DFT results

* Cs₂CuF₄ (Cmce, orthorhombic): PBE total magnetic moment per atom 0.14 μB per atom
* LiAlSi2N4 (Pmn21): PBE E_form -1.15 eV atom⁻¹
* HgAuI3 (Cc): r2SCAN+rVV10 volume 38.0 A^3/atom
* tetragonal CuCr₂O₄ (I4₁/amd, tetragonal): r2SCAN+U calculated density 5.40 g/cm³, energy relative to competing phases 13 meV per atom [measured: density 5.4 g/cm³ (tetragonal spinel)]